DFT results

Calculations on neutral Va_{Mo} in HfMoS4 [P-6m2] (24-atom cell) with PBE+D3(BJ) yield a near-Fermi-level density of states (DOS, window half-width ≈ 0.4 eV) of 0.356 states/eV per atom. With DFT-PBEsol, we obtain for La_{Sr} in cubic perovskite SrFeO3 [Pm-3m] (14.3% La) a near-Fermi-level density of states (DOS, window half-width ≈ 0.4 eV) of 0.255 states/eV per atom, an electron spin polarization in an energy window around E_F of -30.20 %, a total magnetization of the cell of 24.47 μB and a maximum site-projected spin moment of 2.927 μB. Calculations on N substituting for O (next to 2 Nb) in Ba2FeNbO6 [P4/mmm] (16.7% N) with DFT-PBEsol yield a near-Fermi-level density of states (DOS, window half-width ≈ 0.4 eV) of 0.309 states/eV per atom, an electron spin polarization in an energy window around E_F of -23.33 %, a total magnetization of the cell of 3.427 μB and a maximum site-projected spin moment of 2.831 μB. Calculations on S_{N} (next to 2 Hf, 1 Ti and 3 Zr) in HfZr2TiN4 [P2/m] (25% S) with optB86b-vdW yield a near-Fermi-level density of states (DOS, window half-width ≈ 0.4 eV) of 0.357 states/eV per atom. Calculations on a neutral C vacancy (4-fold site) in WSiC2 [P63mc] (32-atom cell) with DFT-PBE yield a near-Fermi-level density of states (DOS, window half-width ≈ 0.4 eV) of 0.409 states/eV per atom. With DFT-PBE, we obtain for a neutral H interstitial in Pd [Fm-3m] (27-atom cell) (remark: doubtful) a near-Fermi-level density of states (DOS, window half-width ≈ 0.4 eV) of 1.538 states/eV per atom. With DFT (LDA), we obtain for Zn3InAl6 [P1] (remark: doubtful) a near-Fermi-level density of states (DOS, window half-width ≈ 0.4 eV) of 0.381 states/eV per atom. Calculations on a vanadium dopant on a W site in NbWSe4 [P-6m2] (1 in 4) with DFT-PBEsol (remark: doubtful) yield a near-Fermi-level density of states (DOS, window half-width ≈ 0.4 eV) of 0.521 states/eV per atom. With DFT-r2SCAN, we obtain for SnSi4C2Ge3 [Cm] a near-Fermi-level density of states (DOS, window half-width ≈ 0.4 eV) of 0.046 states/eV per atom. With revPBE, we obtain for MgCu2-type HfMo2 a near-Fermi-level density of states (DOS, window half-width ≈ 0.4 eV) of 0.566 states/eV per atom. With PW91, we obtain for Ta3MoWC5 [Imm2] a near-Fermi-level density of states (DOS, window half-width ≈ 0.4 eV) of 0.430 states/eV per atom. Calculations on Hf4ZrTi2IrSi8 [Pm] with r2SCAN+SOC yield a near-Fermi-level density of states (DOS, window half-width ≈ 0.4 eV) of 0.402 states/eV per atom. With vdW-DF-cx, we obtain for Sr_{Ba} (13-fold site) in Ba5Si3 [P4/ncc] (1 in 20) a near-Fermi-level density of states (DOS, window half-width ≈ 0.4 eV) of 0.579 states/eV per atom. With DFT (LDA), we obtain for Bi substituting for Te (site 1 of 4) in Ti3MoSe4Te4 [P3m1] (6.25% Bi) a near-Fermi-level density of states (DOS, window half-width ≈ 0.4 eV) of 0.598 states/eV per atom. Calculations on MoW3Ge4Si4 [I4mm] with DFT-PBEsol yield a near-Fermi-level density of states (DOS, window half-width ≈ 0.4 eV) of 0.186 states/eV per atom. Calculations on N_{C} in Ta3AlC2 MAX phase (1 in 16) with DFT-PBE yield a near-Fermi-level density of states (DOS, window half-width ≈ 0.4 eV) of 0.215 states/eV per atom. Calculations on Ge_{Si} in ZrCuSiAs [P4/nmm] (under +2% of biaxial strain in the (001) plane (on the ordered crystal's own axes), 25% Ge) with DFT (LDA) yield a near-Fermi-level density of states (DOS, window half-width ≈ 0.4 eV) of 0.216 states/eV per atom. With DFT-r2SCAN, we obtain for cubic perovskite BaRuO3 a near-Fermi-level density of states (DOS, window half-width ≈ 0.4 eV) of 0.291 states/eV per atom, an electron spin polarization in an energy window around E_F of -43.23 % and a maximum site-projected spin moment of 1.293 μB. Calculations on NbO [Pm-3m] with DFT (LDA) yield a near-Fermi-level density of states (DOS, window half-width ≈ 0.4 eV) of 0.421 states/eV per atom. With DFT-PBEsol, we obtain for Nb_{W} (6-fold site) in W2Ti2C3Si [P-3m1] (8.33% Nb) a near-Fermi-level density of states (DOS, window half-width ≈ 0.4 eV) of 0.396 states/eV per atom. With DFT-r2SCAN, we obtain for AuCu3-type YIn3 [Pm-3m] (remark: doubtful) a near-Fermi-level density of states (DOS, window half-width ≈ 0.4 eV) of 0.363 states/eV per atom. With WC, we obtain for a sheet of TaVSn2S8 a near-Fermi-level density of states (DOS, window half-width ≈ 0.4 eV) of 0.338 states/eV per atom, an electron spin polarization in an energy window around E_F of 50.36 % and a maximum site-projected spin moment of 1.129 μB. With r2SCAN+D3(BJ), we obtain for Se_{Te} (site 2 of 3) in ordered PtTe1.75S0.25 [P3] (1 in 21) a near-Fermi-level density of states (DOS, window half-width ≈ 0.4 eV) of 0.353 states/eV per atom. Calculations on YTaMo4 [F-43m] with DFT-r2SCAN yield a near-Fermi-level density of states (DOS, window half-width ≈ 0.4 eV) of 0.550 states/eV per atom. With DFT-r2SCAN, we obtain for CoNi3Si8 [Cmmm] a near-Fermi-level density of states (DOS, window half-width ≈ 0.4 eV) of 0.171 states/eV per atom. Calculations on neutral Va_{Al} (5-fold site) in SrAl4 [I4/mmm] (25-atom cell) with DFT-PBEsol yield a near-Fermi-level density of states (DOS, window half-width ≈ 0.4 eV) of 0.321 states/eV per atom. With DFT-PBE, we obtain for zincblende Sn0.5Ge0.5 a near-Fermi-level density of states (DOS, window half-width ≈ 0.4 eV) of 0.063 states/eV per atom. With PW91, we obtain for S_{N} (next to 2 Hf and 4 Ti) in Hf3TiC2N2 [P4mm] (1 in 8) a near-Fermi-level density of states (DOS, window half-width ≈ 0.4 eV) of 0.217 states/eV per atom. Calculations on In2Fe2CSe [P4mm] with DFT-PBEsol yield a near-Fermi-level density of states (DOS, window half-width ≈ 0.4 eV) of 0.582 states/eV per atom. Calculations on I substituting for Se (next to 2 Ga and 4 In) in InGaSe2 [P4/mmm] (1 in 16) with MS2 yield a near-Fermi-level density of states (DOS, window half-width ≈ 0.4 eV) of 0.404 states/eV per atom. With DFT-PBEsol, we obtain for VTaC2 [P4/mmm] a near-Fermi-level density of states (DOS, window half-width ≈ 0.4 eV) of 0.496 states/eV per atom. With PW91, we obtain for As_{C} in Si2CGe [R3m] (1 in 7) a near-Fermi-level density of states (DOS, window half-width ≈ 0.4 eV) of 0.207 states/eV per atom.